Computed values

Within r²SCAN, Sc3Mg2Pt3 [P63/mcm] is found to have a ΔHf of -1.04 eV atom⁻¹.
Within r²SCAN, Ba11W4O23 [P1] is found to have a ΔHf of -2.94 eV atom⁻¹.
Within r²SCAN+rVV10, Ba3Th2HfAs6 [C2/m] is found to have a ΔHf of -1.46 eV atom⁻¹.
C28H24CoN18 [P-1] was studied in r²SCAN+rVV10, where its ΔHf equals 0.06 eV atom⁻¹.